First-principles data

rVV10 run on BaS2Tl2 (R-3m) finished: volume = 31.9 Å³ per atom